First-principles data

Formula, Symmetry, Case, Theory, Theoretical energy gap [eV]
Na1 P2 Pb2 Rb1, P3m1, -, hybrid DFT (HSE06), 0.79
Ga2SSe2, C2/m, -, CAM-B3LYP, 3.39
Ag1 Cd1 Li1 S4 Si1, I-4, -, hybrid DFT (HSE06), 2.87
Ba2MnB2O6, C2/m, spins ferromagnetic, DFT (r2SCAN), 3.06